Calculated properties

According to r²SCAN, tellurium incorporated on the beryllium sublattice in B3 BeS (1 in 27) has a substitution energy of 6.92 eV.
At the HSE06 level, ordered Cd0.75Hg0.25S0.5Te0.5 (space group P3m1) shows a computed lowest direct bandgap of 0.512 eV and an orientationally averaged effective hole mass (harmonic average) of 0.209 m_0.
According to MACE-MPA-0 (machine-learned potential), RhNi2Zn3 (space group P4/mmm) (remark: without LO-TO splitting) has a highest Γ-point phonon frequency of 206 cm⁻¹.
At the SCAN+rVV10 level, AuInPd2 (space group P4/mmm) shows an electronic density of states near the Fermi level (within about 0.4 eV) of 0.213 states/eV per atom.
According to HSEsol, the (10-10) surface of LiInSe2 (space group R-3m) (6.7 Å film) has a computed lowest direct bandgap of 2.071 eV. Experimentally, bulk LiInSe2 (orthorhombic, Pna21) has a band gap of 2.86 eV (direct).
At the PBEsol level, the (100) BeTe3Zn2 surface (space group Imm2) (10.4 Å film) shows an ionisation energy of 5.19 eV.
According to LDA, the (11-20) IrNaS2 surface (space group P-3m1) (9.1 Å film) has an ionisation energy of 4.70 eV.
According to HSE06, a (100) film of MnCo4Ni4 (about 11 Å thick (on the ordered crystal's own axes), with Fe for the outermost Ni) has an electron work function of 3.80 eV.